We ran r²SCAN+rVV10 on the reaction O-H* + SiH3(NsBu2) → O-SiH2(NsBu2)* + H2 (first ligand exchange; NsBu2 = di-sec-butylamido) on hydroxylated α-cristobalite SiO2(101) (single silanols, 4.9 OH/nm²) (computational cell spanning 1.63 nm^2) and found that its H–H separation in the transition state (bond formed in the reaction) is 1.02 angstrom, its saddle-point distance R(Si···O) of the bond formed in the reaction is 1.94 angstrom, its TS bond length of the scissile O-H bond is 1.21 angstrom, its TS bond length of the scissile Si-H bond is 1.66 angstrom and its lower limit of the transition-state imaginary vibrational frequency is 1141 cm^-1.